Crystal  Symmetry  System  Method  Remark  Substitutional energy [eV]
monoclinic Hg2Ge2P3As  No. 5  Se dopant on a P site (Se_P) (site 2 of 2), 1 in 12  PET-MAD-S 1.6 (machine-learned potential)  -  -0.1
Mg3Rh2PdIn3  P-62m  Ag substituting for Rh, 1 in 6  HSE06  -  1.2
tetragonal Ir4Cu  No. 87  Ag dopant on a Cu site (Ag_Cu), 1 in 8  PET-MAD-S 1.6 (machine-learned potential)  -  1.2
orthorhombic HfZr2TiN2  No. 38  C dopant on a N site (C_N) (next to 2 Hf, 2 Ti and 2 Zr), 1 in 8  MS1  doubtful: it includes the strain energy of another functional's geometry  1.7
monoclinic Ca3Zn8In3  No. 12  Cd dopant on an In site (Cd_In) (8-fold site), 1 in 6  LDA  doubtful: it includes the strain energy of another functional's geometry  0.1
tetragonal Ta5NbRh2  No. 115  W dopant on a Nb site (W_Nb), 1 in 4  r2SCAN  -  0.5
triclinic Ag2VAsO6  No. 2  Nb dopant on a vanadium site (Nb_V), 1 in 4  PBEsol  -  -1.0
φ-AgIn2  -  Ti dopant on an In site (Ti_In), 1 in 16  HSE06  doubtful: the cell isn't fully relaxed  0.6
Cr23C6  Fm-3m  Fe substituting for Cr (12-fold site), 1 in 23  r2SCAN  -  -0.4
trigonal In2GaAlAs4  No. 156  Cd dopant on an In site (Cd_In) (site 1 of 2), 1 in 8  HSE06  -  1.0
tetragonal In4GaN5  No. 82  C dopant on a N site (C_N) (next to 4 In), 1 in 15  LDA  doubtful: it includes the strain energy of another functional's geometry  3.9
CaAl2Se4  Cccm  Zn substituting for Al, 1 in 12  MS0  doubtful: it includes the strain energy of another functional's geometry  2.4
trigonal HfCo2NiSi5  No. 156  Sn dopant on a Si site (Sn_Si) (site 5 of 5), 1 in 20  r2SCAN+rVV10  -  1.1
monoclinic BaSbAs  No. 11  La dopant on a Ba site (La_Ba), 1 in 8  SG4  doubtful: it includes the strain energy of another functional's geometry  -0.6
orthorhombic Na2SnBr4  No. 65  Pb dopant on a Sn site (Pb_Sn), 1 in 4  SCAN+rVV10  doubtful: it includes the strain energy of another functional's geometry  -0.6
Mg5ZnO6  R32  B substituting for Zn, 1 in 4  HSE06  doubtful: it includes the strain energy of another functional's geometry  2.1